Calculated properties

Formula & Symmetry & System & Method & Result \\
\hline
BeAs2 & C2/c, #15 & +1.6% (001) biaxial strain & TPSSh & calculated E_gap 0.9 eV \\
MgCdScN & R3m, #160 & - & PBEsol & polycrystalline longitudinal sound velocity 4.807 km s⁻¹; S-wave velocity of the polycrystalline material 2.455 km s⁻¹; elastic Debye temperature θ_D 319.1 K \\
MoRu2Al6 & Fmmm & -1% biaxial strain in the (001) plane & r2SCAN & average volume per atom 14 Å^3/atom \\
TlSe-type In0.5Ga0.5Se & - & [110] axis strained uniaxially by +2.4% & LDA & average volume per atom 24 Å^3/atom \\